With r2SCAN+D3(BJ), we obtain for HfMoS4 in Cm, No. 8 a formation energy from the elements of -1.23 eV per atom.

With LDA, we obtain for Ag3Cu3Sn2 in Pmm2 (remark: doubtful: it includes the strain energy of another functional's geometry) a formation energy from the elements of 0.08 eV per atom.

Calculations on HgBe5Te6 in Cm with PET-MAD-S 1.6 (machine-learned potential) yield a formation energy from the elements of -0.41 eV per atom.

Calculations on Pb4CdSeTe4 in R3m, No. 160 with rev-vdW-DF2 yield a formation energy from the elements of -0.42 eV per atom.

With MACE-MPA-0 (machine-learned potential), we obtain for Zr2FePt3 in R-3m, No. 166 a formation energy from the elements of -0.74 eV per atom.

Calculations on PbTiO2Se in P4/mmm with optB88-vdW (remark: doubtful: it includes the strain energy of another functional's geometry) yield a formation energy from the elements of -1.82 eV per atom.

Calculations on Fe2Mn in I4/mmm, No. 139 with r2SCAN (remark: doubtful: it includes the strain energy of another functional's geometry) yield a formation energy from the elements of 0.48 eV per atom.

With vdW-DF-cx, we obtain for rhombohedral LaGaO3 (R-3c before relaxation) a formation energy from the elements of -2.93 eV per atom.

Calculations on WReSe4 in P-6m2, No. 187 with PBE+D3(BJ) yield a formation energy from the elements of -0.32 eV per atom.

Calculations on ErFe4C4 in P42/nmc with PBE yield a formation energy from the elements of 0.11 eV per atom.

With PBE+D3(BJ), we obtain for BeZnSe2 in P3m1, No. 156 a formation energy from the elements of -0.66 eV per atom.

Calculations on VMn4Si2 in P42nm with PBE yield a formation energy from the elements of -0.25 eV per atom.

With r2SCAN+rVV10, we obtain for HfGeTi2O8 in Pmm2, No. 25 a formation energy from the elements of -2.95 eV per atom.

With r2SCAN, we obtain for WMoSeSTe2 in P3m1 (remark: doubtful: it includes the strain energy of another functional's geometry) a formation energy from the elements of -0.46 eV per atom.

Calculations on NbPBr in P-6m2, No. 187 with LDA (remark: doubtful: it includes the strain energy of another functional's geometry) yield a formation energy from the elements of -0.76 eV per atom.

With PBE, we obtain for WTiS2Se2 in P-6m2 (remark: doubtful: it includes the strain energy of another functional's geometry) a formation energy from the elements of -0.84 eV per atom.